{"formula": "LaMg (100) (Pm-3m) contact to Ba2ZnO3 (001) (C2/c)", "xc": "r2SCAN+rVV10 with HSE06 band edges", "remark": "this method failed a lab check: a barrier's change between two metals on one substrate", "barrier height ΦBn [eV]": 0.273, "barrier height ΦBp [eV]": 4.20}
{"formula": "PtSi (101) (Pnma) contact to Ga2Se3 (010) (Cc)", "xc": "r2SCAN+rVV10 with HSE06 band edges", "remark": "this method failed a lab check: a barrier's change between two metals on one substrate", "barrier height ΦBn [eV]": 1.10, "barrier height ΦBp [eV]": 0.954}
{"formula": "TiC (100) (Fm-3m) contact to K2SnCl6 (100) (Fm-3m)", "xc": "r2SCAN+rVV10 with HSE06 band edges", "remark": "this method failed a lab check: a barrier's change between two metals on one substrate", "barrier height ΦBn [eV]": 0.765, "barrier height ΦBp [eV]": 2.93}
{"formula": "Gd3Si5 on SiGe(110)", "xc": "r2SCAN with HSE06 band edges", "remark": "4f levels left out", "barrier height ΦBn [eV]": 0.888, "barrier height ΦBp [eV]": 0.146}
{"formula": "monolayer MoS2 on CuZn(110)", "xc": "r2SCAN+rVV10 with HSE06 band edges", "remark": "this method failed a lab check: a barrier's change between two contacts, against spectra", "barrier height ΦBn [eV]": 0.466, "barrier height ΦBp [eV]": 1.61}
{"formula": "P-3m1 NiTe2(0001) on Fd-3m Ge(111)", "xc": "r2SCAN+rVV10 with HSE06 band edges", "remark": "this method failed a lab check: a barrier's change between two metals on one substrate", "barrier height ΦBn [eV]": 0.473, "barrier height ΦBp [eV]": 0.198}
{"formula": "Al (100) (Fm-3m) contact to InSbS3 (001) (Pnma)", "xc": "r2SCAN+rVV10 with HSE06 band edges", "remark": "this method failed a lab check: a barrier's change between two metals on one substrate", "barrier height ΦBn [eV]": 0.710, "barrier height ΦBp [eV]": 1.44}
{"formula": "K (100) (Im-3m) contact to InGaN2 (010) (Pmc21) [wurtzite (10-10)]", "xc": "r2SCAN+rVV10 with HSE06 band edges", "remark": "this method failed a lab check: a barrier's change between two metals on one substrate", "barrier height ΦBn [eV]": 0.139, "barrier height ΦBp [eV]": 1.45}